[optB88-vdW] CoNiGeSi [P21/m], +2.25% uniaxial strain along [001]: calculated energy band gap = 0.00 eV
[rev-vdW-DF2] GeBiSb3Te7 [P3m1], -2.4% biaxial strain in the (0001) plane (remark: doubtful: the gap is so narrow that the bands may be crossed or inverted): calculated energy band gap = 0.14 eV
[rev-vdW-DF2] InCl [I4/mmm]: calculated energy band gap = 1.59 eV
[HSE06@PBE] ordered Sn₀.₂₅Ge₀.₅Si₀.₂₅O₂ [Pmmm], +1% uniaxial strain along [010]: calculated energy band gap = 2.90 eV
[HSE06@PBE] ordered Si₀.₅Ge₀.₅O₂ [P2₁/c], +2.25% biaxial strain in the (001) plane, other dimensions held: calculated energy band gap = 4.52 eV
[HSE06@PBE] HfSnSi₂O₈ [I4̄m2], +3% shear strain between [100] and [001]: calculated energy band gap = 4.40 eV
[PBEsol] HfTiO4 [C2/m], +4.5% biaxial strain in the (001) plane: calculated energy band gap = 3.06 eV [measured: HfTiO4 (orthorhombic, Pbcn): optical gap = 3.42 eV (film, annealed, indirect allowed transition, XPS Hf:Ti 0.38:0.62, optical absorption)]
[RPBE] cubic perovskite SrZrO₃, at 6 GPa: calculated energy band gap = 3.46 eV